Formula	Space group	Theory	Result
K3Bi3SnS8	R-3m	r²SCAN+rVV10	electrons per atom (filled shells, K 3p) 6.0; band centre from the valence band top (filled shells, K 3p) -13.09 eV; electrons per atom (filled shells, Bi 6s) 2.0; band centre from the valence band top (filled shells, Bi 6s) -9.52 eV; electrons per atom (filled shells, Bi 6p) 2.1; electrons per atom (filled shells, Sn 5s) 1.2
α-dimagnesium diphosphate	-	r2SCAN meta-GGA	electrons per atom (filled shells, P 3p) 1.1; band centre from the valence band top (filled shells, P 3p) -5.39 eV; electrons per atom (filled shells, O 2p) 5.2; band centre from the valence band top (filled shells, O 2p) -2.92 eV
K6O(SO4)2	Fm-3m	r2SCAN meta-GGA	electrons per atom (filled shells, K 3p) 6.0; band centre from the valence band top (filled shells, K 3p) -13.38 eV; electrons per atom (filled shells, S 3p) 1.2; band centre from the valence band top (filled shells, S 3p) -8.02 eV; electrons per atom (filled shells, O 2p) 5.0; band centre from the valence band top (filled shells, O 2p) -4.28 eV
trigonal BaCo2(PO4)2	#147	r²SCAN+U	electrons per atom (filled shells, Ba 5p) 6.0; band centre from the valence band top (filled shells, Ba 5p) -11.11 eV; electrons per atom (filled shells, Co 3d) 7.2; band centre from the valence band top (filled shells, Co 3d) -2.27 eV; electrons per atom (filled shells, P 3p) 1.0; band centre from the valence band top (filled shells, P 3p) -5.58 eV
monoclinic Sr2BiRhO6	#12	r2SCAN meta-GGA	electrons per atom (filled shells, Bi 6s) 1.1; band centre from the valence band top (filled shells, Bi 6s) -9.93 eV; electrons per atom (filled shells, Bi 6p) 1.2; band centre from the valence band top (filled shells, Bi 6p) -5.55 eV; electrons per atom (filled shells, Rh 4d) 7.2; band centre from the valence band top (filled shells, Rh 4d) -2.62 eV
monoclinic CuFe3(PO4)4	#6	r²SCAN+U	electrons per atom (filled shells, O 2p) 5.0; band centre from the valence band top (filled shells, O 2p) -2.94 eV
orthorhombic SrFeHf2N4	#63	r2SCAN meta-GGA	electrons per atom (filled shells, Fe 3d) 6.3; band centre from the Fermi level (filled shells, Fe 3d) -3.90 eV; electrons per atom (filled shells, Hf 5d) 2.2; band centre from the Fermi level (filled shells, Hf 5d) -4.51 eV; electrons per atom (filled shells, N 2p) 4.3; band centre from the Fermi level (filled shells, N 2p) -4.44 eV
tetragonal SrNiIrGe2	#119	r2SCAN meta-GGA	electrons per atom (filled shells, Ge 4p) 3.1; band centre from the Fermi level (filled shells, Ge 4p) -3.62 eV
tetragonal LaZnSbO	#129	r2SCAN meta-GGA	electrons per atom (filled shells, Sb 5s) 1.7; band centre from the valence band top (filled shells, Sb 5s) -9.54 eV; electrons per atom (filled shells, Sb 5p) 4.4; band centre from the valence band top (filled shells, Sb 5p) -2.70 eV; electrons per atom (filled shells, O 2p) 4.7; band centre from the valence band top (filled shells, O 2p) -4.34 eV
hexagonal CeZnGa	#194	r2SCAN meta-GGA	electrons per atom (filled shells, Ce 5d) 2.4; band centre from the Fermi level (filled shells, Ce 5d) -2.04 eV; electrons per atom (filled shells, Ce 4f) 1.1; band centre from the Fermi level (filled shells, Ce 4f) -0.36 eV; electrons per atom (filled shells, Zn 3d) 9.9; band centre from the Fermi level (filled shells, Zn 3d) -7.40 eV
orthorhombic bismuth vanadium tetraoxide	#63	r2SCAN meta-GGA	electrons per atom (filled shells, Bi 6s) 1.8; band centre from the valence band top (filled shells, Bi 6s) -8.39 eV; electrons per atom (filled shells, Bi 6p) 1.1; band centre from the valence band top (filled shells, Bi 6p) -4.58 eV; electrons per atom (filled shells, V 3d) 3.0; band centre from the valence band top (filled shells, V 3d) -3.88 eV
monoclinic Cd3(C4O4)2(OH)2	#12	r²SCAN+rVV10	electrons per atom (filled shells, Cd 4d) 9.9; band centre from the valence band top (filled shells, Cd 4d) -7.26 eV; electrons per atom (filled shells, H 1s) 0.3; band centre from the valence band top (filled shells, H 1s) -6.75 eV; electrons per atom (filled shells, C 2p) 2.2; band centre from the valence band top (filled shells, C 2p) -6.24 eV